Calculated properties

[r2SCAN+rVV10] Cs2PoBr4Cl2 (I4/mmm): cesium electric field gradient (V_zz) = -0.65 ×10²¹ V/m², η_Q(Cs) = 0.00, modulus of the cesium nuclear quadrupole coupling e²Qq/h = 0.054 MHz, position of the highest-frequency peak in the cesium NQR spectrum = 0.012 MHz, polonium electric field gradient (V_zz) = 18.9 ×10²¹ V/m², η_Q(Po) = 0.00
[HSE06] Li2AmF6 (No. 162): computed direct band gap = 3.41 eV
[r²SCAN] Y5Au4In (P4/mmm): DOS at the Fermi level (SOC included) = 0.54 per eV per atom
[r2SCAN+rVV10] Mn2RuTe6 (P-31m): density of electronic states at ε_F = 0.55 per eV per atom
[r2SCAN+rVV10] Rb2Y2Se3S (No. 156): V/N = 29.3 A^3/atom
[r²SCAN] V5Zn2Ga2 (C2/m): average Bader charge of V = 0.46 e, average Bader charge of Zn = -0.40 e, average Bader charge of Ga = -0.74 e
[r²SCAN] CaCd2O3 (No. 164): n-type DOS effective mass = 0.26 m0, CB effective density of states at 300 K = 3.2e+18 per cm³, CB1–CB2 separation = 3.39 eV, valence-band hole effective mass = 1.1 m0, DOS effective mass m*_DOS (holes) = 2.9 m0, effective density of states at the valence band edge at 300 K = 1.3e+20 per cm³
[r²SCAN] Fe2Ni2Ir (No. 12), Mössbauer hyperfine parameters of 193Ir: isomer shift at Ir nuclei with respect to a metallic Ir absorber = 0.76 mm/s
[r2SCAN+rVV10] SbTeSe3 (No. 11): average QTAIM atomic volume of Sb = 27.2 Å3, average QTAIM atomic volume of Te = 33.0 Å3, average QTAIM atomic volume of Se = 32.5 Å3
[r²SCAN] Sc3ZrRh4 (No. 166): reflectance at 450 nm = 32 %, reflectance at 550 nm = 38 %, reflectance at 633 nm = 52 %, reflectance at 650 nm = 53 %
[HSE06] Fr2TlRhF6 (No. 225): computed E_gap = 4.32 eV
[r²SCAN] Sc2PSe (No. 166): width of the hyperbolic region = 0.31 eV, absorptive part ε_2 of the interband dielectric function averaged from 800 to 2500 nm = 3.5
[r2SCAN+SOC] potassium pentafluoroantimonate(III) (K2SbF5) (No. 14): valence-band spin splitting = 0.00 meV, VB spin-splitting coefficient α = 0.00 eV Å, spin-orbit-induced spin splitting in the conduction band = 0.00 meV, k-linear conduction-band spin-splitting coefficient = 0.00 eV Å
[r²SCAN] VRh4Zn2In (No. 123) (remark: metallic, and in good metals electrons carry most of the heat): bulk modulus divided by modulus of rigidity = 2.84, longitudinal wave velocity = 5.37 km s⁻¹, S-wave velocity V_S = 2.63 km s⁻¹, Debye-averaged speed of sound = 2.95 km s⁻¹, Debye temperature (Θ_D) = 363 K, minimum lattice contribution to the thermal conductivity = 1.0 W/m-K
[r²SCAN] TaWIr6 (No. 187): incompressibility = 366 GPa
[r²SCAN] YbGaAl (No. 194): average QTAIM atomic volume of Yb = 16.7 Å3, average QTAIM atomic volume of Ga = 28.5 Å3, average QTAIM atomic volume of Al = 15.9 Å3